Within DFT (r2SCAN), Sn-substituted GaN (P63mc, N-site dopant fraction 2.78%, dopant concentration 1.2×10²¹ cm⁻³) (periodic array of neutral dopants, at the undoped r2SCAN lattice, no spin-orbit coupling) (remark: not checked against measurements) is found to have a computed mean energy of the lowest minority-spin impurity band in the gap (above the valence band edge) of 1.33 eV, a computed bottom of the lowest minority-spin impurity band in the gap (above the valence band edge) of 1.27 eV, a computed top of the lowest minority-spin impurity band in the gap (above the valence band edge) of 1.35 eV, a filling of the lowest minority-spin impurity band in the gap of 100 %, a share on Sn of the lowest minority-spin impurity band in the gap of 34 % and a share on Sn's neighbors of the lowest minority-spin impurity band in the gap of 23 %.

cubic BN (F-43m) with Cd on 1.56% of the B sites (1.3×10²¹ cm⁻³) (periodic array of neutral dopants, at the undoped r2SCAN lattice, no spin-orbit coupling) was studied in LAK on r2SCAN geometries (remark: not checked against measurements; the valence band edge is ill-defined), where its computed mean energy of the lowest minority-spin impurity band in the gap (above the valence band edge) equals 0.41 eV, its computed bottom of the lowest minority-spin impurity band in the gap (above the valence band edge) equals 0.23 eV, its computed top of the lowest minority-spin impurity band in the gap (above the valence band edge) equals 0.93 eV, its filling of the lowest minority-spin impurity band in the gap equals 98 %, its share on Cd of the lowest minority-spin impurity band in the gap equals 25 % and its share on Cd's neighbors of the lowest minority-spin impurity band in the gap equals 47 %.

Within LAK on r2SCAN geometries, BN in the cubic F-43m structure with 3.12% of the N atoms replaced by Ge (2.7×10²¹ cm⁻³) (periodic array of neutral dopants, at the undoped r2SCAN lattice, site symmetry 3m, no spin-orbit coupling) (remark: not checked against measurements; another form is close in energy, and other methods may prefer it) is found to have a computed mean energy of the lowest minority-spin impurity band in the gap (above the valence band edge) of 2.10 eV, a computed bottom of the lowest minority-spin impurity band in the gap (above the valence band edge) of 1.86 eV, a computed top of the lowest minority-spin impurity band in the gap (above the valence band edge) of 2.37 eV, a filling of the lowest minority-spin impurity band in the gap of 100 %, a share on Ge of the lowest minority-spin impurity band in the gap of 35 % and a share on Ge's neighbors of the lowest minority-spin impurity band in the gap of 29 %.

Within DFT (r2SCAN), BN in the cubic F-43m structure with 3.12% of the N atoms replaced by Si (2.7×10²¹ cm⁻³) (periodic array of neutral dopants, at the undoped r2SCAN lattice, site symmetry 3m, no spin-orbit coupling) (remark: not checked against measurements; another form is close in energy, and other methods may prefer it) is found to have a computed mean energy of the lowest minority-spin impurity band in the gap (above the valence band edge) of 1.89 eV, a computed bottom of the lowest minority-spin impurity band in the gap (above the valence band edge) of 1.65 eV, a computed top of the lowest minority-spin impurity band in the gap (above the valence band edge) of 2.15 eV, a filling of the lowest minority-spin impurity band in the gap of 100 %, a share on Si of the lowest minority-spin impurity band in the gap of 27 % and a share on Si's neighbors of the lowest minority-spin impurity band in the gap of 32 %.